Simulation summary

non-SCC DFTB (tight binding) gives stishovite (SiO2) a ΔE relative to P3121 of 164.2 meV atom⁻¹.

LDA gives Se (C2/m) a ΔE relative to P3121 of 64.73 meV atom⁻¹.

PBEsol gives Te (C2/m) (remark: doubtful: it includes the strain energy of another functional's geometry) a ΔE relative to P3121 of 22.39 meV atom⁻¹.

PET-OMat-S (machine-learned potential) gives BeF2 (P6222) a ΔE relative to P3121 of 2.78 meV atom⁻¹.

PBE predicts that cinnabar HgTe has a ΔE relative to P3121 of -0.12 meV atom⁻¹.